Simulation summary

monoclinic ordered Hf₀.₅Ti₀.₅S₃ (Pm) by HSE06+D3(BJ) -> theoretical band gap 1.45 eV
Cs3Au2I (Immm) by MN12-SX -> theoretical band gap 2.77 eV
trigonal HfNTi (P3m1) by MS2 -> theoretical band gap 0.00 eV
MoB2 (P63/mmc), on the lattice of CrB2 by HSE06 -> theoretical band gap 0.00 eV; vs expt.: unstrained MoB2 (hexagonal, P6/mmm): band gap 0 eV (metallic, no gap)
monoclinic Br₃Y (C2/m) by HSE06+D3 -> theoretical band gap 5.12 eV
monoclinic ordered In₀.₅Ga₀.₅P₀.₅As₀.₅ (Pm) by HSE06 -> theoretical band gap 1.12 eV
rhombohedral AsISr₂ (R-3m) by HSE06 -> theoretical band gap 2.19 eV
orthorhombic AgAsEu₄ (Cmmm) by HSE06+D3(BJ) -> theoretical band gap 0.00 eV